Computed values

| Formula | Symmetry | System | Functional | Result |
|---|---|---|---|---|
| RbBrO3 (rubidium bromate) | R3m, No. 160 | - | r²SCAN | ρ_calc 3.94 g/cm³; ΔE vs. competing phases 134 meV atom⁻¹; cohesive energy per atom 2.80 eV atom⁻¹ |
| LiMoN2 | R3m | - | PBEsol, at 300 K with vibrations | mean atomic volume at T = 300 K from the PBEsol functional with lattice vibrations 9.63 Å^3/atom |
| ThZrF8 | P-4, No. 81 | temperature: 300 | PET-MAD, anharmonic (SCPH), on a structure that the potential relaxed and DFT didn't | lowest static phonon frequency in the supercell at 300 K (SCPH, machine-learned potential) 53 cm^-1; static ω of the softest cell-doubling phonon (T = 300 K, SCPH, ML potential) 59 cm^-1; SCPH anharmonicity score at 300 K computed with a machine-learned interatomic potential 0.26; F_vib(300 K, SCPH, MLIP) 15.1 meV atom⁻¹; temperature above which the structure is dynamically stable by SCPH with a machine-learning interatomic potential 0.0 K |
| Li2CaCeF8 | I-4, No. 82 | - | r2SCAN+rVV10 | maximum Brillouin figure of merit n⁷p²/(ρv) 37.8 10⁻⁹ m² s/kg; pressure dependence of the mean index of refraction d⟨n⟩/dP 3.15 10⁻³ per GPa; maximum stress-optic coefficient 11.2 per TPa; maximum M2 (longitudinal acoustic mode) 1.09 10⁻¹⁵ s³/kg |